Computed values

Crystal	Space group	Case	Method	ZPL position for hole capture by a center of charge -2 [eV]	Lattice relaxation energy for hole capture by the -2 charge state [eV]	Mean phonon energy of the q → q + 1 hole-capture transition with q = -2 [meV]	HR factor S, lower limit (h⁺ capture, charge state -2)	Classical energy barrier for hole capture by multiphonon emission at charge -2 [eV]	Luminescence band maximum for radiative capture of a hole by the defect with charge -2 [eV]
BeNa2B2O5	C2/c, no. 15	native O interstitial	r2SCAN with HSE06 band edges	3.43	1.05	80	13.1	1.36	2.38